First-principles data

According to DFT (r2SCAN), a N atom occupying an O lattice site (N(O)) in wurtzite ZnO (P63mc) (12.5% N-doped) has a largest spin moment on one atom of 0.384 μB.
According to DFT (r2SCAN), a sheet of MnBiSbTe4 (R3m) (1 layer) has a largest spin moment on one atom of 4.319 μB.
According to DFT (r2SCAN), the (001) surface of Na4IrO4 (I4/m) (9.5 Å film) (remark: doubtful) has a largest spin moment on one atom of 1.739 μB.
At the DFT (PBE) level, a neutral N-site vacancy (V(N)) in Ge3N4 (I-43d) (28-site supercell) shows a largest spin moment on one atom of 0.105 μB.
According to DFT (PBE), Cs2ReCl6 (Fm-3m) has a largest spin moment on one atom of 2.339 μB.
At the DFT (PBE) level, F substituting for O (site 1 of 6) in MgI2O6 (P21) (4.17% F) (remark: doubtful) shows a largest spin moment on one atom of 0.382 μB.
According to DFT (PBEsol), a neutral Cl-site vacancy (V(Cl)) in rock-salt KCl (Fm-3m) (32-site supercell) has a largest spin moment on one atom of 0.128 μB.
According to DFT-LDA, cubic perovskite KMnF3 (remark: not the ground state) has a largest spin moment on one atom of 4.892 μB. As measured, it has an ordered moment of 5.1 μB (perovskite, for Mn, neutron diffraction).
At the DFT (PBE) level, the (11-20) surface of FePd (R-3m) (8.2 Å film) (remark: doubtful: differences from other cells or methods may come from unequal k-meshes, smearings or other settings) shows a largest spin moment on one atom of 3.024 μB.
At the AM05 level, the (11-20) face of MnZn4Se5 (R3m) (4.1 Å thick) shows a largest spin moment on one atom of 4.657 μB.
At the DFT-LDA level, Cs2MnTe2 (C2/c) shows a largest spin moment on one atom of 4.545 μB.
At the DFT (PBEsol) level, the (111) face of alpha-Fe (7.2 Å thick) shows a largest spin moment on one atom of 2.762 μB.